Calculated properties

* β-Si$_3$N$_4$(0001) with surface densities of 6.0 nm⁻² for NH$_2$ and 6.0 nm⁻² for NH, band of the antisymmetric deformation of CH3 bonded to C (mixed with the antisymmetric deformation of CH3 bonded to N; 3 modes per cell) at the reacting site before the step N-Hf(NH2)(NEtMe)2* + NH3 → N-Hf(NH2)2(NEtMe)* + HNEtMe (earlier: Hf(NEtMe)4 binds at N-H and loses NEtMe as HNEtMe, then NH3 replaces the grafted group's NEtMe with NH2, releasing HNEtMe), cell area 1.5 nm²: r²SCAN+rVV10 (remark: such values missed their lab check in r2SCAN+rVV10) intensity-weighted ⟨ν̃_harm⟩ 1473 cm^-1, harmonic vibrational frequency upon H-to-D isotopic substitution 1058 cm^-1
* In-Ga-Zn oxide (amorphous, 3:2:1 metal atomic ratio), O atom (bonded to 2 Ga and 1 Zn; 3.32 Å from the defect) at interstitial H (charge +1; as a hydroxyl; nearest metals Zn at 2.4 Å, In at 2.5 Å, Zn at 2.5 Å, Ga at 2.6 Å and Zn at 2.7 Å): HSE06 on r²SCAN geometries (remark: such values missed their lab check; a learned potential made the glass) C_Q (e²qQ/h) of ¹⁷O 6.03 MHz
* gas-phase reaction Ru(acac)2(CO) + SiH3NHSiH3 → RuH(N(SiH3)2)(acac)2(CO), second reactant: a molecular model of an imide bridge; surface modeled: silicon nitride; acac: acetylacetonate: ωB97M-V//ωB97X-D3(BJ) Eckart tunnelling factor κ at 100 °C for the highest TS 1, Eckart tunnelling factor κ at 200 °C for the highest TS 1, Eckart tunnelling factor κ at 300 °C for the highest TS 1, Eckart tunnelling factor κ at 400 °C for the highest TS 1
* gas-phase reaction In(acac)3 + HF → InF(acac)2 + Hacac, acac: acetylacetonato: ωB97M-V//PBE0-D3(BJ) (remark: not checked against measurements) reaction free energy at 298 K and 1 bar 21 kJ mol⁻¹, reaction free energy at 500 K and 1 bar 7 kJ mol⁻¹, reaction free energy at 700 K and 1 bar -5 kJ mol⁻¹
* GaSb, Ga-site vacancy, charge -3, atom: Sb with 3 Ga at 2.63 to 2.64 Å, 2.3 Å from the defect: r²SCAN ΔSCF (remark: such values missed their lab check, which had only other elements; one k-point can split like atoms by about 0.3 eV) Sb 3d core-level shift relative to the perfect crystal -1.08 eV, initial-state contribution to the Sb 3d core-level shift relative to the perfect crystal -1.06 eV, final-state contribution to the Sb 3d core-level shift relative to the perfect crystal -0.02 eV
* Si(100)-(2×1), with one H on each dimer atom, then modified (H replaced by Cl: 1.7 per nm²), recoil ejection of SiCl from the surface, kick along the outward normal to the group SiCl as a whole, which has 3 Si-Si bonds to the surface and whose Si lies 1.95 Å below the highest atom, 1.18 nm² cell at 0 K: r²SCAN molecular dynamics (remark: not checked against measurements) estimated asymptotic outward kinetic energy of SiCl for an initial recoil energy of 10.16 eV 0.26 eV, estimated asymptotic outward kinetic energy of SiCl for an initial recoil energy of 10.48 eV 0.74 eV, estimated asymptotic outward kinetic energy of SiCl for an initial recoil energy of 11.41 eV 2.92 eV
* hexagonal ZrB$_2$ [P6/mmm], substitutional Ir on the B site: RPBE on r²SCAN geometries (remark: not checked against measurements; may not be converged with the cell's size) solution energy of Ir relative to bulk Ir and bulk B 4.36 eV
* MgCl$_2$ (bulk) [R-3m], etch reaction MgCl2(s) + 2 PF3(g) → MgCl2(PF3)2(g): r²SCAN+rVV10 overall reaction energy per atom removed 1.94 eV
* cubic BAs, pair made of a B-site vacancy and substitutional Be on the B site, most stable geometry for each charge state: DD-r²SCAN (remark: the spin is unsure; the pair may not be bound; not checked against measurements) defect relaxation volume in charge state -2 at E$_F$ = E$_{VBM}$ 2.2 Å3, relaxation volume in charge state -2 with the Fermi level at the conduction band minimum 4.3 Å3, lowest (most negative or least positive) strain derivative of the formation energy among defect orientations, (001) biaxial tension, charge state -2, Fermi level at the valence band maximum -93 meV/%, upper bound over defect orientations of the formation energy change per unit tensile biaxial strain in the (001) plane, charge -2, Fermi level at VBM 93 meV/%, minimum ∂E$_{form}$/∂ε over orientations, uniaxial tension along [110] with lateral relaxation, charge state -2, Fermi level at E$_v$ -90 meV/%, upper limit over orientations of the formation energy vs. tensile strain slope, uniaxial stress along [110], charge -2, Fermi energy at the valence band edge 181 meV/%
* single Pt impurity on a subsurface Ni site 5.2 Å deep in ferromagnetic Ni(100): RPBE on rescaled rev-vdW-DF2 geometries (remark: the same calculation in rev-vdW-DF2 missed its lab check on pure metals) ΔE for host + Pt(s) → host with Pt replacing one Ni + Ni(s, ferromagnetic) -0.22 eV
* La$_2$O$_3$ in the amorphous state, one He atom, guest stationary in the most stable position of one cell, its centre 2.62 Å from the nearest atom of the empty glass, nearest guest–host pair He–O at 2.68 Å: r²SCAN+rVV10 (remark: a learned potential made the glass) He Bader charge -0.04 e, largest single-atom displacement of the glass network 0.08 Å, ΔE$_{strain}$ of the amorphous host 0.01 eV
* loss of one H atom from adsorbed NH$_3$ to the Ir(211) surface, leaving NH$_2$* and H*, at a CH$_2$CHCH$_2$ precoverage of 1.8 per nm², surface cell area 1.09 nm²: harmonic transition-state theory on optB88-vdW//rev-vdW-DF2 (remark: the same calculation in rev-vdW-DF2 missed its lab check on clean surfaces' barriers) 200 °C forward rate constant, log10(k/s⁻¹) 4.7, 300 °C forward rate constant, log10(k/s⁻¹) 6.2, 400 °C forward rate constant, log10(k/s⁻¹) 7.2, log10 k$_b$ (s⁻¹ per site, unit coverages) at 300 °C -0.1
* InF3(01-12), reaction In(dmae)2* + F* + Hdmae(g) → In(dmae)3* + HF(g) (dmae = 2-dimethylaminoethoxide) at a top In atom (originally bonded to 6 F), 1.17 nm² cell: HSE06-D3(BJ)//r²SCAN+rVV10 (remark: not checked against measurements; crowded by its periodic images) ΔE$_{uptake}$ of the ligand 0.30 eV
* rutile TiO$_2$, pair made of an O-site vacancy and substitutional Ga on the Ti site, charge 0, spin 1/2, about C1 symmetry, nucleus: Ga with 5 O at 1.83 to 1.95 Å, part of the defect, 7.3 Å from the atom with the most spin: PBEsol on HSE06 geometries (remark: the defect's images may have set the spin's place) nuclear quadrupole coupling constant (NQCC) of gallium-69 13.8 MHz, site spin magnetisation (Voronoi-cell integration) 0.001 electrons
* amorphous In-Ga oxide (In:Ga = 1:1), O atom (bonded to 2 In and 1 Ga; 3.51 Å from the defect) at an O vacancy (charge +2; the missing O was bonded to 1 In and 2 Ga; nearest metals Ga at 2.1 Å, In at 2.3 Å, Ga at 2.4 Å, Ga at 3.0 Å and In at 3.5 Å): r²SCAN (remark: not checked against measurements; a learned potential made the glass; without the cell's charged background, about 0.2 eV higher per unit of positive charge; with the core hole its sign may differ) initial-state ΔBE(O 1s) vs. the O mean in the defect-free film 0.04 eV, ΔE$_B$(O 1s, initial state) with respect to the same site in the defect-free cell 0.09 eV
* amorphous In-Ga oxide (In:Ga = 1:2), Ga atom (bonded to 5 O; 3.64 Å from the defect) at an O vacancy holding one H (charge +1; as H on metal; the missing O was bonded to 3 Ga; nearest metals Ga at 1.9 Å, Ga at 1.9 Å, Ga at 2.6 Å, In at 3.2 Å and Ga at 3.3 Å): HSE06 on r²SCAN geometries (remark: such values missed their lab check; a learned potential made the glass) nuclear quadrupole coupling constant C_Q of ⁷¹Ga -17.7 MHz
* Si/Ti co-substituted HfO$_2$ (monoclinic, P21/c) with cation fractions of 6.25% and 6.25%, respectively, cell and ions relaxed to zero stress, single Hf$_{28}$Si$_2$Ti$_2$O$_{64}$ SQS cell: GGA-PBEsol (remark: not checked against measurements; a more distorted form of the stress-free monoclinic phase is lower) smallest pseudocubic lattice constant 5.051 Å, intermediate-length cell edge in the pseudocubic setting 5.102 Å, max(a$_{pc}$, b$_{pc}$, c$_{pc}$) 5.285 Å
* α-cristobalite SiO2(101) with 4.9 single silanols per nm², band of the rock of CH3 bonded to N (the highest in wavenumber of 3 such; 3 modes per cell) at the reacting site after the step Hf-O-H* + Hf(NMe2)4 → Hf-O-Hf(NMe2)3* + HNMe2 (earlier: HfCl4 binds at O-H and loses Cl as HCl, then H2O replaces the grafted group's Cl with OH, releasing HCl (three times)), 1.6 nm² cell: r²SCAN+rVV10 (remark: the product may have lower forms) portion of the band attributable to the stated motion 67 %
* amorphous InGaZnO$_4$ quenched at 3 K/ps, O atom (bonded to 2 In and 1 Ga; 2.71 Å from the defect) at an O vacancy with one H 3.6 Å away (charge -1; as H on metal; the missing O was bonded to 2 In and 1 Zn; the metals nearest to the vacant site are Zn at 1.4 Å, Ga at 1.5 Å, In at 2.4 Å, Zn at 2.9 Å and Zn at 3.5 Å): r²SCAN (remark: such values missed their lab check; a learned potential made the glass; metals trap two of the electrons, and in HSE06 such forms are almost never as stable as charge +1) C_Q (e²qQ/h) of ¹⁷O 5.85 MHz, η (EFG) 0.30
* ZnO, substitutional P on the O site, overall spin moment 1 μB when the defect charge is 0, 0 μB when it is -1: HSE06 ΔQ in the one-dimensional configuration coordinate diagram (0/-1) 2.56 amu^½ Å, ΔR$_{max}$ between charge states 0 and -1 0.13 Å
* MgSiO$_3$ in the amorphous state, reaction Mg-O + HCl → Mg-Cl + H-O of one molecule with one Mg-O bond, one 1.91 Å bond, chosen for its low-lying saddle point, between the attacked Mg (bonded to 5 O) and the leaving O (bonded to 1 Si and 2 Mg, at 88° and 170° to the bond): PBE0-D3(BJ) on r²SCAN+rVV10 geometries (remark: a learned potential made the glass; the molecule falls apart with no barrier; the attacked bond doesn't fully break) calculated Γ-point band gap of the product supercell 6.45 eV
* α-Ta, substitutional Y atom: GGA-PBEsol (remark: this method missed its lab check) formation energy relative to the unstrained crystal at -1.5% hydrostatic volume strain 145 meV, formation energy relative to the unstrained crystal at +1.5% hydrostatic volume strain -149 meV, strain-induced change in formation energy, (110) biaxial strain of -2% 169 meV, strain-induced change in formation energy, (110) biaxial strain of +2% -206 meV, change in defect formation energy at -1% strain under uniaxial stress along [100] 25 meV, change in defect formation energy at +1% strain under uniaxial stress along [100] -27 meV
* GaN, pair made of an interstitial H atom and a N-site vacancy, charge +2, atom: N with 4 Ga at 1.88 to 2.00 Å, 3.2 Å from the defect: r²SCAN (remark: the H fills the vacancy) N Bader charge q (ground state) -1.60 e, N Bader charge variation ΔQ with respect to the perfect lattice 0.01 e
* decomposition of adsorbed CCHCO to adsorbed CHC and adsorbed CO on the Pt(111) surface: r²SCAN+rVV10//rev-vdW-DF2 (remark: not checked against measurements) surface reaction energy ΔE, each adsorbate in its own cell -0.14 eV
* amorphous In-Ga-Zn oxide (In:Ga:Zn = 4:1:1), O atom (bonded to 1 In, 1 Ga and 1 Zn; 3.32 Å from the defect) at an O vacancy holding one H (charge +1; as H on metal; the missing O was bonded to 2 In and 1 Ga; nearest metals Ga at 1.7 Å, In at 2.4 Å, In at 2.6 Å, In at 3.3 Å and In at 3.6 Å): HSE06 on r²SCAN geometries (remark: such values missed their lab check; a learned potential made the glass) C_Q (e²qQ/h) of ¹⁷O 5.20 MHz
* H-covered Ge(001)-2×1, reaction H* + H* → H2(g) (recombinative desorption) at facing atoms of two dimer rows (Ge-H and Ge-H), 2.56 nm² cell: transition-state theory on HSE06-D3(BJ)//r²SCAN+rVV10 with a ωB97M-V cluster correction (remark: r2SCAN+rVV10 missed its lab check on barriers) log10 of the rate constant in s⁻¹ at 300 °C -9.5, log10 of the rate constant in s⁻¹ at 400 °C -6.1, log10 of the rate constant in s⁻¹ at 500 °C -3.5
* a shorted capacitor of polar (Pca21) Hf0.5Zr0.5O2 (001) between Ti-ended TiN(111) electrodes, 8 cation planes thick, ordered alloy, rock-salt TiN strained to fit the film, abrupt single-domain model, polarization counted from cubic fluorite, with Al in place of the metal of the electrode's first plane at its top interface, polarized toward the top interface, at the interface that the polarization points toward: r²SCAN+rVV10 (remark: not checked against measurements; the film became distorted at an interface; the film reconstructed here) interface distance d from the film's terminal cations to the electrode's first atomic layer 2.66 Å, intralayer buckling of the electrode's 1st layer 0.36 Å, Bader charge per unit area of the electrode half nearer the interface 5.47 e/nm², mean Bader charge on the outermost oxygen atoms of the film -1.51 e, z(outermost O) − z(outermost cations) in the film (z pointing outward) 1.71 Å
* In-Ga-Zn oxide (amorphous, 1:1:2 metal atomic ratio), O atom (bonded to 1 Ga and 3 Zn at 1.88 to 2.14 Å), defect-free quenched configuration #7: LAK on r²SCAN geometries (remark: such values missed their lab check; a learned potential made the glass) C_Q (e²qQ/h) of ¹⁷O -3.04 MHz
* gas-phase protolysis MoH2(EtCp)2 + HCOOH → MoH2(EtCp)(HCOO) + EtCpH, EtCpH: 1-ethylcyclopentadiene: ωB97X-D3(BJ) first reactant's reacting Mo–C bond length 2.22 Å, MBO of the reacting Mo–C bond in reactant 1 2.37, net charge on the Mo atom in reactant 1 by Hirshfeld partitioning 0.35 e, internuclear distance of the reacting H–O bond in the second reactant 0.97 Å, MBO of the reacting H–O bond in reactant 2 0.95
* MgO, Mg-site vacancy, overall spin moment 2 μB when the defect charge is 0, 1 μB when it is -1: HSE06 (remark: such values missed their lab check) ħΩ (charge 0, 0/-1 configuration coordinate) 51 meV, relaxation energy in charge state -1, from the equilibrium geometry of charge state 0 1.19 eV, S (q = -1, from the q = 0 geometry) 17, ħΩ (charge -1, 0/-1 configuration coordinate) 63 meV
* hydroxylated α-Al2O3(0001), with 15.3 bridging OH per nm², band of the scissor of CH2 bonded to two C (mixed with the bend of CH bonded to two C and Ru; 2 modes per cell) at the reacting site after the step Ru(chd)(CO)3 → Ru(chd)(CO)2* + CO (chd = 1,3-cyclohexadiene), 1.4 nm² cell: rev-vdW-DF2 (remark: not checked against measurements; the product may have lower forms) infrared band strength per cell for out-of-plane polarisation 2.8 km/mol
* clean m-ZrO$_2$($\bar{1}$11), I atom (bonded to Zr of the surface) of intact adsorbed SiH2I2, coverage = 0.75/nm2: HSE06 ΔSCF on r²SCAN+rVV10 geometries (remark: its lab check passed, but had no case like this; partly dissociated, with a bond stretched by over 18%; at best metastable, as a reacted form is lower) binding energy E$_b$ of the iodine 3d5/2 level with respect to the vacuum level of the surface without adsorbates (calibrated to one measured line) 624.20 eV